α-quartz silicon dioxide [P3_221, trigonal], pair made of F in an interstitial position and a N atom occupying an O lattice site, charge -1, spin 1/2, about C1 symmetry, nucleus: O with 2 Si at 1.61 to 1.62 Å, 2.8 Å from the atom with the most spin | PBEsol on HSE06 geometries | isotropic ¹⁷O hyperfine coupling a: -2.18 MHz | axial ¹⁷O hyperfine coupling b (A∥ = a + 2b): -3.68 MHz | quadrupole coupling eQVzz/h of ¹⁷O: -5.35 MHz | net spin on the atom (in its Voronoi cell): 0.019 electrons
baddeleyite-type hafnium dioxide, S atom occupying an O lattice site, charge +3, spin 1/2, on the O site with 3 Hf at a mean 2.08 Å, about C1 symmetry, nucleus: O with 4 Hf at 2.10 to 2.26 Å, 2.89 Å from the atom with the most spin | HSE06 hybrid DFT (remark: this charge is never the stable one) | isotropic ¹⁷O hyperfine coupling a: -5.14 MHz | axial ¹⁷O hyperfine coupling b (A∥ = a + 2b): -2.34 MHz | quadrupole coupling eQVzz/h of ¹⁷O: -0.99 MHz | field-gradient asymmetry η: 0.09 | net spin on the atom (in its Voronoi cell): 0.015 electrons | net s spin on the atom (in its PAW sphere): 0.001 electrons
α-Al2O3 [R-3c], Zn on Al's site, charge +1, spin 1, about C3 symmetry, nucleus: O with 4 Al at 1.87 to 1.99 Å, 2.63 Å from the atom with the most spin, mean of 3 alike | HSE06 hybrid DFT | isotropic ¹⁷O hyperfine coupling a: -3.22 MHz | axial ¹⁷O hyperfine coupling b (A∥ = a + 2b): -4.78 MHz | quadrupole coupling eQVzz/h of ¹⁷O: 1.50 MHz | field-gradient asymmetry η: 0.82 | net spin on the atom (in its Voronoi cell): 0.054 electrons | net s spin on the atom (in its PAW sphere): 0.001 electrons
m-zirconium oxide, O vacancy, charge -1, spin 1/2, on the O site with 4 Zr at a mean 2.21 Å, about C1 symmetry, nucleus: O with 3 Zr at 2.02 to 2.11 Å, 2.1 Å from the atom with the most spin | PBEsol on HSE06 geometries | isotropic ¹⁷O hyperfine coupling a: 0.33 MHz | axial ¹⁷O hyperfine coupling b (A∥ = a + 2b): -1.85 MHz | quadrupole coupling eQVzz/h of ¹⁷O: 0.36 MHz | net spin on the atom (in its Voronoi cell): 0.037 electrons
IGZO (InGaZnO4) [P2/m, monoclinic], pair made of interstitial O and an Al atom occupying a Ga lattice site, Ga and Zn ordered in rows, charge +1, spin 1/2, about Cs symmetry, nucleus: O with 1 O at 1.31 Å, 1 Al at 1.95 Å and 1 In at 2.36 Å, part of the defect and with the most spin | HSE06 hybrid DFT | isotropic ¹⁷O hyperfine coupling a: -41.7 MHz | axial ¹⁷O hyperfine coupling b (A∥ = a + 2b): -84.2 MHz | net spin on the atom (in its Voronoi cell): 0.478 electrons | net s spin on the atom (in its PAW sphere): 0.008 electrons | net p spin on the atom (in its PAW sphere): 0.396 electrons